Simulation summary

r2SCAN+rVV10 predicts that the (001) face of monoclinic NaCaSc$_{3}$Te$_{6}$ (C2) has an E$_{surf}$ of 0.59 J/m^2.
DFT (r2SCAN) predicts that the (11-20) surface of AuZn5 (P-62m) has an E$_{surf}$ of 0.80 J/m^2.
DFT (r2SCAN) gives the (10$\bar{1}$1) face of hexagonal Sc$_{3}$Pd$_{2}$In$_{3}$ (P$\bar{6}$2m) an E$_{surf}$ of 1.29 J/m^2.
DFT (r2SCAN) predicts that the (111) face of orthorhombic La$_{5}$Ni$_{2}$Al$_{3}$ (Cmcm) (ISPIN = 1) has an E$_{surf}$ of 0.95 J/m^2.
DFT (r2SCAN) predicts that the (101) face of tetragonal Ni$_{5}$InAl$_{2}$ (I4/mmm) (ISPIN = 1) has an E$_{surf}$ of 1.92 J/m^2.
DFT (r2SCAN) gives the (13-1) surface of Ta11PdSi24 (C2) an E$_{surf}$ of 2.06 J/m^2.
DFT (r2SCAN) gives the (110) face of orthorhombic magnesium difluoride (Pbcn) an E$_{surf}$ of 0.81 J/m^2.
DFT (r2SCAN) gives the (113) surface of VFe4 (Fmmm) an E$_{surf}$ of 2.72 J/m^2.
r2SCAN+rVV10 predicts that the (100) surface of Ca4Al6O13 (I-43m) has an E$_{surf}$ of 1.77 J/m^2.
DFT (r2SCAN) gives the (001) face of tetragonal Ra$_{4}$Zr$_{3}$O$_{10}$ (I4/mmm) an E$_{surf}$ of 0.44 J/m^2.
DFT (r2SCAN) predicts that the (131) face of orthorhombic Ti$_{3}$PN (Cmcm) has an E$_{surf}$ of 2.05 J/m^2.
DFT (r2SCAN) predicts that the (40$\bar{1}$) face of monoclinic ThNb$_{2}$O$_{7}$ (C2/m) has an E$_{surf}$ of 0.86 J/m^2.